DFT results

RPBE//r²SCAN+rVV10 predicts that I adsorbed on clean Si(111)-2×2 (adatom and rest-atom structure), 7.8 atoms/nm² (1.53 nm² cell) (remark: a rebuilt layer, which a real surface needn't reach; r2SCAN+rVV10 missed its lab check on level shifts) has a vacuum potential energy step change from the unmodified surface, relative to the deep-slab potential of 0.19 eV.
r²SCAN+rVV10 predicts that initially bare rutile TiO2(110), after replacing 2.6 O per nm² by S (1.15 nm² cell) (remark: sensitive to the slab's thickness) has a vacuum potential energy step change from the unmodified surface, relative to the deep-slab potential of 0.29 eV.